r²SCAN run on Cd3Zn2S5 [R3m, #160] (remark: without LO-TO splitting) finished: highest zone-center phonon frequency = 335 cm-1
HISS run on MgCu2SiSeTe3 [Cm, #8], +2.25% isotropic strain within the (001) plane finished: calculated smallest direct gap = 1.998 eV, energy relative to the unstrained cell = 5.501 meV/atom, mean in-plane stress, positive in tension = 1.462 GPa
PBEsol run on MgLa2HfO6 [R3, #146] finished: hole mass (harmonic mean over directions) = 1.101 m_e, shear modulus (Hill average) = 58.34 GPa, Young's modulus (Hill average) = 149.3 GPa, elastic constant C11 = 243.7 GPa, elastic constant C12 = 143.7 GPa
r2SCAN+D3(BJ) run on BiPTe2I2 [Pm, #6] finished: density = 5.882 g/cm³, mean distance to the nearest neighbour = 2.856 Å, lattice constant a = 6.905 Å, lattice constant b = 4.132 Å, lattice constant c = 7.416 Å, β of the conventional cell = 92.24 °
PBEsol run on SrFe2SiP [I4mm], on the lattice of CaFe2SiP finished: lowest optical phonon at the zone centre (negative if imaginary) = 190.2 cm⁻¹
r²SCAN run on RbMgAuSe2 [P2/c] finished: volume = 28.6 Å³/atom
MACE-MPA-0 (machine-learned potential) run on CuHg2InTe4 [Cm, #8] finished: lowest optical phonon at the zone centre (negative if imaginary) = 23.18 cm⁻¹
r2SCAN+rVV10 run on MnGa2S4 [P-3m1, #164] (remark: not the ground state) finished: largest spin moment on one atom = 4.422 μB
PBEsol run on KScCdF6 [P312] finished: calculated band gap = 5.20 eV
LAK run on TiSi2C3 [Pmm2, #25] (remark: doubtful: it includes the strain energy of another functional's geometry) finished: formation energy = -0.17 eV/atom
PBEsol run on Zr2SnSe3Te3 [P3m1, #156] (remark: doubtful: it includes the strain energy of another functional's geometry) finished: formation energy = -0.80 eV/atom
PBEsol run on Lu2Ni2Te [P-6m2] finished: lowest optical phonon at the zone centre (negative if imaginary) = 67.51 cm⁻¹
r²SCAN run on CuAl2-type Fe2B finished: net magnetic moment = 1.54 μB/atom; vs experiment: saturation moment per atom 1.28 μB (Al2Cu type, bulk magnetic measurements)
r²SCAN run on YNb2Ru3 [P4/mmm, #123] finished: volume = 17.3 Å³/atom
HSE06 run on Cu2GeTe3 [Imm2, #44], uniaxial strain ∥ [001]: -1.5% finished: density of states within about 0.2 eV of the Fermi level = 0.067 states/eV per atom
r²SCAN run on V2AuC [R3m, #160] finished: phonon-limited resistivity at 300 K = 27.3 μΩ cm